First-principles data

Na2Sb4O7 in C2/c, Tb-for-Na substitution (TbNa) / HSE06 (remark: further charges may be stable; 4f levels left out) / transition level above valence band (+2/0) 2.89 eV / transition level below conduction band (+2/0) 1.15 eV